At the PBEsol ΔSCF on r2SCAN+rVV10 geometries level, a surface O atom (bonded to Si, and to Si of the adsorbate; accepting an H bond from O; 0.4 Å below the adsorbate-free surface's top heavy atom) beside the adsorbed product of the step O-SiPh(OMe)2* + H2O → O-SiPh(OH)(OMe)* + MeOH (earlier: SiPh(OMe)3 binds at O-H and loses OMe as MeOH) on am-SiO<sub>2</sub> with a surface OH concentration of 4.1 per nm² (surface coverage 0.69 nm⁻²) (remark: its lab check passed, but had no case like this; one small patch, and a learned potential made the glass; the surface is metastable, as it has a lower form; the product may have lower forms) shows an O 1s core-electron binding energy (CEBE) from the adsorbate-free substrate's vacuum level on a scale anchored to one measured line of 538.33 eV and an O 1s binding energy shift relative to the substrate peak of 0.17 eV.